Calculated properties

N on O's site with added H near the interface of amorphous Al2O3 on amorphous InGaZn4O7, 0.3 Å into the amorphous Al2O3 from interface 1 by HSE06 (remark: one site in one model; includes a wider rearrangement of the stack; not checked against measurements) → binding energy (positive if bound) relative to interstitial H 6.9 Å into the amorphous InGaZn4O7 (Fermi level at mid-gap of amorphous InGaZn4O7) 0.32 eV